Simulation summary

| formula | space group | method | remark | E − E(R$\bar{3}$ ordering) [meV per atom] |
|---|---|---|---|---|
| MgTiCl6 | P3 | LDA | doubtful: it includes the strain energy of another functional's geometry | 37.20 |
| Ti$_3$V$_3$MoCo | Fmm2 | SG4 | doubtful: it includes the strain energy of another functional's geometry | 7.000 |
| CdHfF6 | P-3 | BEEF-vdW | doubtful: it includes the strain energy of another functional's geometry | 147.7 |
| CuAlF$_6$ | P3 | optPBE-vdW | doubtful: it includes the strain energy of another functional's geometry | -3.008 |